First-principles data

Nd3CuGeS7 (space group P6_3, #173) by at 0 K, r²SCAN => largest clamped electro-optic coefficient 0.96 pm/V, maximum clamped electro-optic figure of merit n³r/ε (ε along the field) 1.02 pm/V, maximum n³r (clamped) 17.0 pm/V
luzonite Ga3AlAs4 (space group P-43m) by at 0 K, r²SCAN => largest clamped electro-optic coefficient 2.25 pm/V, constant-strain EO figure of merit n³r in the most favorable direction 77.6 pm/V, largest clamped electro-optic figure of merit n³r/ε with ε along the field 6.16 pm/V
LaAgZnAs2 (space group P2/m, #10) by at 0 K, the Pockels tensor => largest clamped electro-optic coefficient 0.00 pm/V, maximum n³r (clamped) 0.00 pm/V, maximum clamped electro-optic figure of merit n³r/ε (ε along the field) 0.00 pm/V
RhAsS (space group P213) by at 0 K, r²SCAN+rVV10 => largest clamped electro-optic coefficient 0.29 pm/V, maximum n³r (clamped) 19.5 pm/V, maximum clamped electro-optic figure of merit n³r/ε (ε along the field) 0.98 pm/V
Ag2BeSiTe4 (space group I-4, #82) by at 0 K, r²SCAN => largest clamped electro-optic coefficient 5.88 pm/V, maximum clamped electro-optic figure of merit n³r/ε (ε along the field) 14.78 pm/V, maximum n³r (clamped) 158.3 pm/V
Mg2CdZn2Te5 (space group C2, #5) by at 0 K, r²SCAN => largest clamped electro-optic coefficient 4.14 pm/V, constant-strain EO figure of merit n³r in the most favorable direction 67.9 pm/V, largest clamped electro-optic figure of merit n³r/ε with ε along the field 7.38 pm/V
K2Sn2O3 (space group I2_13, #199) by at 0 K, r²SCAN+rVV10 => largest clamped electro-optic coefficient 0.69 pm/V, maximum n³r (clamped) 7.1 pm/V, maximum clamped electro-optic figure of merit n³r/ε (ε along the field) 0.82 pm/V
ScBO2Se (space group Cmc2_1, #36) by at 0 K, r²SCAN+rVV10 => largest clamped electro-optic coefficient 3.02 pm/V, maximum n³r (clamped) 43.5 pm/V, maximum clamped electro-optic figure of merit n³r/ε (ε along the field) 2.77 pm/V
GaAlTe2 (space group P-6m2) by at 0 K, r²SCAN => largest clamped electro-optic coefficient 2.23 pm/V, largest clamped electro-optic figure of merit n³r/ε with ε along the field 5.03 pm/V, constant-strain EO figure of merit n³r in the most favorable direction 52.1 pm/V
Rb2PbO3 (space group Cmc2_1, #36) by at 0 K, r²SCAN+rVV10 => largest clamped electro-optic coefficient 2.71 pm/V, maximum n³r (clamped) 17.0 pm/V, maximum clamped electro-optic figure of merit n³r/ε (ε along the field) 2.22 pm/V
AgPtSbS3 (space group P2_12_12_1, #19) by at 0 K, r²SCAN+rVV10 => largest clamped electro-optic coefficient 1.04 pm/V, maximum n³r (clamped) 43.3 pm/V, maximum clamped electro-optic figure of merit n³r/ε (ε along the field) 1.98 pm/V
zinc-blende AlAs by at 0 K, r²SCAN+rVV10 => largest clamped electro-optic coefficient 1.08 pm/V, maximum n³r (clamped) 25.3 pm/V, maximum clamped electro-optic figure of merit n³r/ε (ε along the field) 2.49 pm/V
CdZn4Se4S (space group Imm2) by at 0 K, r²SCAN => largest clamped electro-optic coefficient 3.07 pm/V, largest clamped electro-optic figure of merit n³r/ε with ε along the field 5.04 pm/V, constant-strain EO figure of merit n³r in the most favorable direction 47.8 pm/V
SrSmAlO4 (space group I4mm, #107) by at 0 K, r²SCAN => largest clamped electro-optic coefficient 4.40 pm/V, largest clamped electro-optic figure of merit n³r/ε with ε along the field 2.07 pm/V, constant-strain EO figure of merit n³r in the most favorable direction 35.0 pm/V
Cd4ZnSe5 (space group R3m) by at 0 K, r²SCAN => largest clamped electro-optic coefficient 4.93 pm/V, maximum clamped electro-optic figure of merit n³r/ε (ε along the field) 8.40 pm/V, maximum n³r (clamped) 83.6 pm/V
Nd3AgSiS7 (space group P63) by at 0 K, r²SCAN => largest clamped electro-optic coefficient 1.16 pm/V, maximum clamped electro-optic figure of merit n³r/ε (ε along the field) 1.32 pm/V, maximum n³r (clamped) 19.9 pm/V
MgCdZn2S4 (space group I-42m, #121) by at 0 K, r²SCAN => largest clamped electro-optic coefficient 2.01 pm/V, largest clamped electro-optic figure of merit n³r/ε with ε along the field 2.75 pm/V, constant-strain EO figure of merit n³r in the most favorable direction 22.3 pm/V
Mg3HgTe4 (space group P-43m) by at 0 K, r²SCAN+rVV10 => largest clamped electro-optic coefficient 7.37 pm/V, maximum n³r (clamped) 116.2 pm/V, maximum clamped electro-optic figure of merit n³r/ε (ε along the field) 11.65 pm/V
RbLiTiF6 (space group P2_1/c, #14) by at 0 K, the Pockels tensor => largest clamped electro-optic coefficient 0.00 pm/V, constant-strain EO figure of merit n³r in the most favorable direction 0.0 pm/V, largest clamped electro-optic figure of merit n³r/ε with ε along the field 0.00 pm/V
ZnGa2S4 (space group P-42m, #111) by at 0 K, r²SCAN => largest clamped electro-optic coefficient 2.28 pm/V, largest clamped electro-optic figure of merit n³r/ε with ε along the field 3.38 pm/V, constant-strain EO figure of merit n³r in the most favorable direction 29.9 pm/V
La3Zn3Ge2SbO14 (space group P3, #143) by at 0 K, r²SCAN => largest clamped electro-optic coefficient 3.88 pm/V, largest clamped electro-optic figure of merit n³r/ε with ε along the field 1.88 pm/V, constant-strain EO figure of merit n³r in the most favorable direction 28.09 pm/V
Cu2ZnSiTeS3 (space group Cm) by at 0 K, r²SCAN => largest clamped electro-optic coefficient 3.61 pm/V, largest clamped electro-optic figure of merit n³r/ε with ε along the field 8.13 pm/V, constant-strain EO figure of merit n³r in the most favorable direction 81.7 pm/V
Ti3Sn2O10 (space group P1, #1) by at 0 K, r²SCAN => largest clamped electro-optic coefficient 30.93 pm/V, constant-strain EO figure of merit n³r in the most favorable direction 385.0 pm/V, largest clamped electro-optic figure of merit n³r/ε with ε along the field 5.79 pm/V
stannite-type Cu2CdSiTe4 by at 0 K, r²SCAN+rVV10 => largest clamped electro-optic coefficient 7.31 pm/V, constant-strain EO figure of merit n³r in the most favorable direction 257.3 pm/V, largest clamped electro-optic figure of merit n³r/ε with ε along the field 20.58 pm/V